Formula, Case, Theory, Remark, Result
OH-terminated monoclinic HfO2(-111) (2.3 terminal and 2.3 bridging OH nm⁻²), "reaction O-[C3H9Si]* + Ru(EtCp)2 → O-Ru(EtCp)* + [C3H9Si]EtCp (Ru(EtCp)2 = bis(ethylcyclopentadienyl)ruthenium) at a full inhibitor layer of (dimethylamino)trimethylsilane (bound by SiMe3(NMe2) + H* → SiC3H9* + C2H7N; 3.1 per nm²), less one molecule per cell,, cell footprint 1.31 nm²", ωB97M-V//r²SCAN+rVV10, "not checked against measurements; from a constrained structure, not a true saddle; the reference layer relaxed to a lower form", TS energy relative to separated reactants 4.05 eV; reaction barrier from the adsorbed state 4.96 eV
pristine W(110), "reaction Hf(OtBu)4 → C16H35HfO4* + H* (by C-H scission; Hf(OtBu)4 = tetrakis(tert-butoxo)hafnium) at a full inhibitor layer of butanethiol (bound by BuSH → C4H9S* + ½ H2; 6.1 per nm²), surface cell area 1.48 nm², p = 10 Pa", transition-state theory on rev-vdW-DF2//r²SCAN+rVV10, "not checked against measurements; from a constrained structure, not a true saddle; the final products' energy is unknown; with estimated vibrations", "log10 of the net rate per site in s⁻¹ at 150 °C, ignoring competing reactions -80.6; log10 of the net rate per site in s⁻¹ at 250 °C, ignoring competing reactions -66.6; log10 of the net rate per site in s⁻¹ at 350 °C, ignoring competing reactions -57.0"
clean TiN (100) facet, "reaction Mo(CO)6 → Mo(CO)5* + CO* at a full inhibitor layer of acetic acid (bound by AcOH → C2H3O2* + ½ H2; 5.6 per nm²), less one molecule per cell,, surface cell area 1.78 nm², p = 10 Pa", transition-state theory on r²SCAN+rVV10, "not checked against measurements; a higher saddle may lie on the way; the product can fall back, so it assumes a further step that takes 1 s; with estimated vibrations", "log10 of the net rate per site in s⁻¹ at 150 °C, ignoring competing reactions -10.2; log10 of the net rate per site in s⁻¹ at 250 °C, ignoring competing reactions -11.3; log10 of the net rate per site in s⁻¹ at 350 °C, ignoring competing reactions -12.0"
"methylated amorphous SiO2 (a model of SiOCH), with 2.8 Si-CH3 and 1.4 OH per nm², carrying the product of O-H* + Mo(C6H6)2 → O-Mo(C6H6)(C6H6·H)*", "H2 adsorbed, cell footprint 1.45 nm²", rev-vdW-DF2//r²SCAN+rVV10, not checked against measurements; one patch of a glass that a learned potential made; the slab may have a lower form, energy change on adsorption of the intact molecule (negative if bound) -0.07 eV
pristine Cu(111), "triisobutylaluminium adsorbed, cell footprint 1.48 nm²", rev-vdW-DF2//r²SCAN+rVV10, this method missed its lab check on desorption, energy change on adsorption of the intact molecule (negative if bound) -1.35 eV
pristine Ru(0001), "reaction Ru(tmm)(CO)3 → C7H5O3Ru* + H* (by C-H scission; Ru(tmm)(CO)3 = tricarbonyl(trimethylenemethane)ruthenium) at a full inhibitor layer of 1-hexene (bound by BuCHCH2 → C6H11* + ½ H2; 4.4 per nm²), cell footprint 1.57 nm²", optB88-vdW//r²SCAN+rVV10, "not checked against measurements; the inhibitors move aside, over an unknown barrier", E(adsorbed products) − E(separated reactants) 0.99 eV
a-Al2O3 with a surface OH coverage of 7.2 per nm², "reaction O-H* + SiPh(OMe)3 → O-SiPh(OMe)2* + MeOH (SiPh(OMe)3 = trimethoxy(phenyl)silane), cell footprint 2.22 nm²", HSE06-D3(BJ)//r²SCAN+rVV10, r2SCAN+rVV10 missed its lab check on barriers; a higher saddle may lie on the way; an unconfirmed saddle; one patch of a glass that a learned potential made; the saddle may be that of another motion; the slab has a lower form, reaction barrier from the adsorbed state 1.18 eV; TS energy relative to separated reactants -0.53 eV
bare Si0.5Ge0.5(100) slab whose surface dimers are buckled with p(2×2) periodicity, "reaction Si3H8 → Si2H5* + SiH3*, surface cell area 1.22 nm², p = 10 Pa", transition-state theory on r²SCAN+rVV10, this method missed its lab check on sticking probabilities; a lower path may exist; one random arrangement of the alloy; with estimated vibrations, "base-10 logarithm of the Arrhenius A factor for reaction from the adsorbed precursor state in s⁻¹ at 250 °C 11.6; log10 of the surface reaction rate constant relative to the adsorbed state, k in s⁻¹, T = 250 °C 7.1"
pristine Mo(110), "reaction MoO2Cl2 → MoO2Cl* + Cl* at a full inhibitor layer of (dimethylamino)dimethyl(3,3,3-trifluoropropyl)silane (bound by SiMe2(C2H4CF3)(NMe2) → SiC7H15NF3* + ½ H2; 2.0 per nm²), less one molecule per cell,, surface cell area 1.54 nm², p = 10 Pa", transition-state theory on r²SCAN+rVV10, not checked against measurements; with estimated vibrations, "base-10 logarithm of the per-site forward rate in s⁻¹ at 400 °C, assuming no reverse reaction 4.2"